DFT results

the aqueous cleavage of the In-O bond of In(OH)2(H2O)-OSn(OH)3 (a cluster model of an oxide of In, Ga, Zn or Sn, such as IGZO or ITO) by OH⁻, 3 further explicit waters, etchant at 1 mol/L, hydrolysis
functional: ωB97M-V/SMD//B3LYP-D4
remark: this method missed its lab check; includes the metal's uptake of water; the metal may hold too few waters; forms with a further bridge, which can be much lower, were left out
Gibbs energy of the reactant complex relative to the separated reactants (25 °C): -125.8 kJ/mol
Gibbs energy of the transition state relative to the separated reactants (In-O breaks, 25 °C): -84.9 kJ/mol
Gibbs energy of the product complex relative to the separated reactants (25 °C): -94.6 kJ/mol

diamond cubic Si (Fd-3m), vacancy of Si next to interstitial H, charge 0, spin 1/2, about Cs symmetry, nucleus: Si with 3 Si at 2.35 to 2.49 Å, 3.72 Å from the atom with the most spin, mean of 2 alike
functional: r²SCAN on HSE06 geometries
remark: the isotropic part lacks core polarization
isotropic ²⁹Si hyperfine coupling a: -32.9 MHz
axial ²⁹Si hyperfine coupling b (A∥ = a + 2b): -1.80 MHz

zinc-blende InAs (F-43m), Sn replacing In (SnIn), charge +1, no free-carrier scattering, 1e20 defects/cm³
functional: r²SCAN + T-matrix and Boltzmann transport
remark: this method missed its lab check on dopants that give free carriers; the defect's scattering is probably a little low; the host's gap nearly or wholly closes in this functional
reduction of the lattice thermal conductivity at 300 K: 8.4 %
added thermal resistivity at 300 K: 3.8 m K/kW

the reaction Sc(Cp)* → Sc* + (Cp)* on Al/Sc-terminated Al3Sc(111)
functional: harmonic transition-state theory on optB88-vdW//rev-vdW-DF2
remark: the same calculation in rev-vdW-DF2 missed its lab check on barriers; a much lower path may exist; DFT didn't follow the whole path
log10 of the forward rate constant in s⁻¹ (200 °C): -7.0
log10 of the forward rate constant in s⁻¹ (300 °C): -3.6
log10 of the forward rate constant in s⁻¹ (400 °C): -1.2
log10 of the backward rate constant in s⁻¹ (300 °C, per site at unit coverages): 7.5

reaction CHC* + O* → C2* + OH* on the Ir(111) surface
functional: RPBE//rev-vdW-DF2
activation barrier from the separately adsorbed reactants: 1.64 eV

Si4O5N2 on Si(001), Si dangling bond (backed by three Si, a model of the Pb1 centre) near the interface, 1.0 Å into the Si from interface 2, total charge 0, reaction: Si-H + H2O → Si-OH + H2
functional: HISS
remark: one path at one site in one model; the bonds that change differ from those named; not checked against measurements
forward barrier: 2.07 eV

MoF6 adsorbed on α-cristobalite SiO2(101) with 2.4 OSiMe3 and 2.4 OH per nm², coverage 0.61 per nm², intact
functional: r²SCAN+rVV10
remark: not checked against measurements; one of several forms of this termination
adsorption energy (negative if bound): -0.40 eV

gaseous SnCl2I2, name: dichlorodiiodotin
functional: ωB97M-V//ωB97X-D3(BJ)
I 5p share of the orbital emptied by vertical ionization: 98 %
root-mean-square radius of the orbital emptied by vertical ionization: 2.2 Å

ligand redistribution Rh(CH2CHCH2)3(g) + AlI3(g) → Rh(CH2CHCH2)2I(g) + Al(CH2CHCH2)I2(g)
functional: transition-state theory with Eckart tunneling on PW6B95-D3(BJ)//ωB97X-D3(BJ)
remark: not checked against measurements; overstated, as the saddle lies below the reactants
log10 of the rate constant in cm³ molecule⁻¹ s⁻¹ (100 °C, high-pressure limit): -13.0
log10 of the rate constant in cm³ molecule⁻¹ s⁻¹ (200 °C, high-pressure limit): -12.0
log10 of the rate constant in cm³ molecule⁻¹ s⁻¹ (300 °C, high-pressure limit): -12.2
log10 of the rate constant in cm³ molecule⁻¹ s⁻¹ (400 °C, high-pressure limit): -12.8

cyclo[C(C(C)(CH2))CHCHC(CO)CHCH](ads) on Ru(10-11)
functional: rev-vdW-DF2
remark: this method missed its lab check
formation energy (against CH4(g), H2O(g) and H2(g)): 7.84 eV

pair of neutral Na and Sc atoms in vacuum, lowest electronic state found, spin-unrestricted
functional: scalar-relativistic Hartree-Fock
remark: unlike r2SCAN's
net number of unpaired spins (0.2 Å apart): 2
net number of unpaired spins (0.6 Å apart): 4
net number of unpaired spins (0.7 Å apart): 4
net number of unpaired spins (0.8 Å apart): 4
net number of unpaired spins (1 Å apart): 2
net number of unpaired spins (1.1 Å apart): 2

H_i near the a-Al2O3/a-InGaZnO4 interface, 0.5 Å into the amorphous InGaZnO4 from interface 1, bonded to 1 O at charge +1, bonded to 1 Ga + 1 Zn at charge -1
functional: HSE
remark: one site in one model; a metastable level; this method missed its lab check
transition level above valence band of amorphous InGaZnO4 (0/-1): 1.85 eV
transition level below conduction band of amorphous InGaZnO4 (0/-1): 0.77 eV
transition level above valence band of amorphous Al2O3 (0/-1): 1.46 eV
transition level below conduction band of amorphous Al2O3 (0/-1): 3.98 eV